DFT results

1. CaMg3H4N4 (space group P2): SOGGA (remark: doubtful: the cell and its end members may not have kept one structure) energy of mixing from MgHN and CaHN in the Ama2 structure 53.84 meV/atom
2. CaMgH2N2 (space group Pnnm): SOGGA (remark: doubtful: the cell and its end members may not have kept one structure) energy of mixing from MgHN and CaHN in the Ama2 structure 65.79 meV/atom